Calculated properties

## α-cristobalite SiO2(101) surface with 4.9 single silanol groups per nm², Cl atom (in Cl3MoO; bonded to Mo; one of 3 alike) of the adsorbed product of the step O-H* + MoOCl4 → O-MoOCl3* + HCl, at a coverage of 0.61/nm²
PBEsol ΔSCF on r2SCAN+rVV10 geometries results
remark: not checked against measurements; the product may have lower forms; less sure, as electrons probably drifted into a level that the hole pulls down
core-level Cl 2p3/2 binding-energy shift (relative to Cl bonded to Mo in gaseous MoOCl4): -0.58 eV

## amorphous InGaZnO4 with a low mass density of 5.24 g cm⁻³, O atom (of those within 4 Å) whose 1s level changes most at interstitial H (charge -1)
r2SCAN ΔSCF results
remark: not checked against measurements; a learned potential made the glass; without the cell's charged background, about 0.2 eV higher per unit of positive charge; some sites aren't minima in HSE06; some sites include a lasting rearrangement of the glass; most sites probably have a lower form
core-level O 1s binding-energy shift (relative to its element's mean in the defect-free film, mean over 32 sites): -0.34 eV
core-level O 1s binding-energy shift (relative to its element's mean in the defect-free film, lowest of 32 sites): -1.46 eV
core-level O 1s binding-energy shift (relative to its element's mean in the defect-free film, highest of 32 sites): 0.46 eV
core-level O 1s binding-energy shift (relative to its element's mean in the defect-free film, mean over the 4 sites where it's bonded to 2 Ga and 1 Zn): -0.07 eV
core-level O 1s binding-energy shift (relative to its element's mean in the defect-free film, mean over the 4 sites where it's bonded to 1 Ga and 2 Zn): -0.34 eV
core-level O 1s binding-energy shift (relative to its element's mean in the defect-free film, mean over the 3 sites where it's bonded to 1 In and 2 Ga): -0.03 eV